{"compound": "H-covered 4H-SiC(11-20)", "system": "neutral S atom on C's site, 1.07 nm² cell", "method": "r2SCAN+rVV10", "remark": "this method missed its lab check", "segregation energy from the fifth atomic layer to the second atomic layer (negative if favourable) [eV]": -0.87, "segregation energy from the fifth atomic layer to the third atomic layer, negative if favourable [eV]": -0.03}